Simulation summary

Formula & System & Theory & Remark & Result \\
\hline
amorphous InGaZnO4 & Zn atom (bonded to 4 O; 3.25 Å from the defect) at an O vacancy holding one H (charge +1; as H on metal; the missing O was bonded to 1 Ga and 2 Zn; nearest metals Ga at 1.7 Å, Zn at 2.2 Å, Zn at 2.3 Å, Ga at 3.2 Å and Ga at 3.4 Å) & r2SCAN meta-GGA & such values missed their lab check; a learned potential made the glass & quadrupole coupling C_Q of ⁶⁷Zn 17.4 MHz; field-gradient asymmetry η 0.08 \\
α-quartz silica & (v_O–S_O) defect complex, net spin 1 μB at charge -1 and 0 μB at charge -2, in a metastable form at charge -2 & r2SCAN meta-GGA & the same atoms are lower as another defect; one charge would lose its carrier to a band; such energies were too low in their lab check & vertical photoionization energy (electron release from charge -2) 1.64 eV; vertical emission energy if radiative (hole capture at charge -2) 4.97 eV \\